Simulation summary

Compound; Case; Method; Remark; Isotropic ²⁹Si hyperfine coupling a [MHz]; Axial ²⁹Si hyperfine coupling b (A∥ = a + 2b) [MHz]
c-silicon; O-H pair (O_i–H_i), charge 0, spin 1/2, about Cs symmetry, nucleus: Si with 1 O at 1.65 Å and 3 Si at 2.33 to 2.35 Å, 4.47 Å from the atom with the most spin; DFT-HSE06; "this charge is never the stable one; probably depends on the cell's size; the isotropic part lacks core polarization"; -17.6; -0.69